Crystal & Symmetry & Case & Functional & Remark & Result \\
\hline
CuPt2S4 & P2/m, monoclinic & - & r2SCAN meta-GGA & - & electronic permittivity 17.0; ionic permittivity 0.91; refractive index 4.12; birefringence 1.153; reflectance below the gap 0.372; electronic polarisability 25.2 Å³ per formula unit \\
Ag2SiSe3 & Cc & - & r²SCAN+rVV10 and r²SCAN & signs depend on the cell's orientation & piezoelectric stress coefficient (e31) -0.06 C/m²; piezoelectric stress coefficient (e32) 0.01 C/m²; piezoelectric stress coefficient (e33) 0.26 C/m²; piezoelectric stress coefficient (e35) 0.11 C/m² \\
BaMn(CO3)F2 & P6_3/m, hexagonal & - & r²SCAN+U and HSE06 & - & electronic permittivity 2.73; ionic permittivity 9.61; refractive index 1.65; birefringence 0.102; reflectance below the gap 0.061; electronic polarisability 9.02 Å³ per formula unit \\
NiGa2CrO6 & C2/c, monoclinic & evaluated at temperature T = 600 K & r²SCAN+U & - & median free path (heat carriers) 53 nm; median speed (heat carriers) 3.5 km/s; median lifetime (heat carriers) 12 ps \\
Na3Bi & Fm-3m & - & HSE06+SOC & - & undoped conductivity over relaxation time (300 K) 0.69 ×10¹⁸ per Ω m s; undoped conductivity over relaxation time (600 K) 1.9 ×10¹⁸ per Ω m s; undoped conductivity over relaxation time (900 K) 3.6 ×10¹⁸ per Ω m s \\
PrHo3S6 & P2_1/m, monoclinic & evaluated at temperature T = 300 K & r2SCAN meta-GGA & - & frequency below which heat is carried (50%) 43 cm-1; frequency below which heat is carried (90%) 102 cm-1 \\
SrInF5 & C2/c & - & r2SCAN meta-GGA & - & energy above hull 47 meV/atom; cohesive energy 4.63 eV/atom; density 3.96 g/cm³ \\
NaBaP3O9 & P2_12_12_1, orthorhombic & - & r2SCAN meta-GGA & - & mean phonon frequency (Na) 176 cm-1; mean phonon frequency (Ba) 97 cm-1; mean phonon frequency (P) 630 cm-1; mean phonon frequency (O) 519 cm-1 \\
CdBeO2 & I-42d, tetragonal & evaluated at temperature T = 300 K & r2SCAN meta-GGA & - & cubic forces at classical thermal displacements percent of harmonic 16; four phonon percent of heat carrying phonons scattering 6; tunnelling percent of conductivity 4 \\
SrZnCoF6 & P-31c & - & r²SCAN+U & - & highest mode slope 8.0 cm-1/GPa; highest mode Gruneisen parameter 1.29; least Gruneisen parameter of modes from 50 cm-1 -4.7; bulk modulus 74 GPa \\
AgCrP2S6 & P2/c, monoclinic & - & r²SCAN+rVV10 & - & mean on site force constant (Ag) 26 N/m; mean on site force constant (Cr) 186 N/m; mean on site force constant (P) 376 N/m; mean on site force constant (S) 161 N/m \\
TbNi2Si2 & I4/mmm & - & r2SCAN meta-GGA & - & plasma energy 5.1 eV; root mean square Fermi speed 0.47 ×10⁶ m/s; states of both spins at Fermi level 0.68 per eV per atom; electron phonon coupling lambda 0.41; transport electron phonon coupling 0.45; phonon energy below which half of the transport coupling lies 17 meV \\
TlCoF3 & Pm-3m & - & r²SCAN+U & - & mean phonon frequency (Tl) 56 cm-1; mean phonon frequency (Co) 208 cm-1; mean phonon frequency (F) 234 cm-1 \\
RuSbO4 & I41md & - & r2SCAN meta-GGA & - & rms displacement along one axis at 0 K (Ru) 0.028 Å; rms displacement along one axis at 0 K (Sb) 0.028 Å; rms displacement along one axis at 0 K (O) 0.052 Å \\
BaDy2PdO5 & P4/mbm, tetragonal & - & r2SCAN meta-GGA & - & rms displacement at 298 K (Ba, c) 0.089 Å; rms displacement at 298 K (Ba, perpendicular to c) 0.078 Å; rms displacement at 298 K (Dy, c) 0.065 Å; rms displacement at 298 K (Dy, perpendicular to c) 0.064 Å; rms displacement at 298 K (Pd, c) 0.051 Å; rms displacement at 298 K (Pd, perpendicular to c) 0.062 Å \\
Sc5Sn3 & P6_3/mcm, hexagonal & - & r2SCAN meta-GGA & - & mean linear thermal expansion (1000 K) 12.3 ppm/K; mean linear thermal expansion (1300 K) 12.5 ppm/K \\
BeZnSn2As4 & I-42m, tetragonal & evaluated at temperature T = 300 K & r2SCAN meta-GGA & - & lattice thermal conductivity within one 100 nm grain (a) 8.6 W/(m K); lattice thermal conductivity within one 100 nm grain (b) 8.6 W/(m K); lattice thermal conductivity within one 100 nm grain (c) 5.6 W/(m K) \\
gamma-MoC & - & - & r2SCAN meta-GGA & - & vibrational free energy (50 K) 81 meV/atom; vibrational free energy (100 K) 81 meV/atom; vibrational free energy (200 K) 76 meV/atom; vibrational free energy (298 K) 66 meV/atom; vibrational free energy (600 K) 0.0 meV/atom; vibrational free energy (1000 K) -141 meV/atom \\
CsHoCdTe3 & Cmcm, orthorhombic & evaluated at temperature T = 300 K & r²SCAN+rVV10 & - & median speed (heat carriers along the worst direction) 0.69 km/s; median lifetime (heat carriers along the worst direction) 14 ps \\
SrSiF6 & R-3m, rhombohedral & - & r2SCAN meta-GGA & has imaginary modes & electronic permittivity 2.12; ionic permittivity 6.38; refractive index 1.46; birefringence 0.023; reflectance below the gap 0.034; electronic polarisability 6.04 Å³ per formula unit \\
YTa(PO4)2(SO4) & Cc, monoclinic & - & r2SCAN meta-GGA & signs depend on the cell's orientation & Pockels coefficient (r11) -2.85 pm/V; Pockels coefficient (r33) 1.67 pm/V; Pockels coefficient (r21) 1.24 pm/V; Pockels coefficient (r23) -1.17 pm/V; Pockels coefficient (r42) -0.83 pm/V; Pockels coefficient (r13) -0.68 pm/V \\
beta-HfNCl & - & - & r²SCAN+rVV10 and r²SCAN & - & hole Frohlich coupling 1.87; hole polaron binding 104 meV; hole polaron mass 1.6 m_e; mean longitudinal polar phonon 54 meV \\
Cs2Zr(IO3)6 & R-3, rhombohedral & - & r2SCAN meta-GGA & - & static permittivity 12.4 \\
SrV2O6 & Pnma, orthorhombic & - & r2SCAN meta-GGA & - & rms displacement at 298 K (O, a) 0.090 Å; rms displacement at 298 K (O, b) 0.090 Å; rms displacement at 298 K (O, c) 0.102 Å \\
Cu2HgSiSe4 & I-42m, tetragonal & - & r2SCAN meta-GGA & - & mean phonon frequency (Cu) 115 cm-1; mean phonon frequency (Hg) 58 cm-1; mean phonon frequency (Si) 343 cm-1; mean phonon frequency (Se) 157 cm-1 \\
Mg(BF4)2 & C2/m & - & r²SCAN+rVV10 and r²SCAN & - & strongest infrared line 953 cm-1; strongest infrared line's intensity 1323 km/mol; total infrared intensity 4848 km/mol; highest polar longitudinal frequency 1320 cm-1 \\
A15 Zr3Au & Pm-3n, cubic & - & r2SCAN meta-GGA & - & highest phonon frequency 234 cm-1; mean phonon frequency 129 cm-1; Debye temperature of the mean phonon frequency 247 K; widest phonon gap 0 cm-1; zero point energy 24.0 meV/atom; isochoric specific heat at 298 K 0.205 J/(g K) \\
ZnInAlSe4 & I-4, tetragonal & free holes & HSE06+SOC & - & highest power factor over relaxation time (300 K) 13 ×10¹⁰ W/(m K² s); highest power factor over relaxation time (600 K) 33 ×10¹⁰ W/(m K² s); highest power factor over relaxation time (900 K) 48 ×10¹⁰ W/(m K² s) \\
NH4AgMoS4 & I-4 & - & r²SCAN and r²SCAN+rVV10 & has imaginary modes & electronic permittivity 5.60; refractive index 2.37; birefringence 0.268; reflectance below the gap 0.165; electronic polarisability 26.0 Å³ per formula unit; highest polar longitudinal frequency 3372 cm-1 \\
Ag2AlSbS4 & P1, triclinic & - & r2SCAN meta-GGA & signs depend on the cell's orientation & Pockels coefficient (r32) -1.64 pm/V; Pockels coefficient (r21) -1.13 pm/V; Pockels coefficient (r12) 1.02 pm/V; Pockels coefficient (r13) -0.32 pm/V; Pockels coefficient (r51) -0.18 pm/V; Pockels coefficient (r31) -0.01 pm/V \\
CuWO3F2 & P21/m & - & PBEsol+U & without LO-TO splitting & top optical phonon 1005 cm-1 \\
Cs2LiMnO4 & Cmc2_1, orthorhombic & - & r²SCAN+U & - & rms displacement along one axis at 0 K (Cs) 0.047 Å; rms displacement along one axis at 0 K (Li) 0.082 Å; rms displacement along one axis at 0 K (Mn) 0.044 Å; rms displacement along one axis at 0 K (O) 0.070 Å \\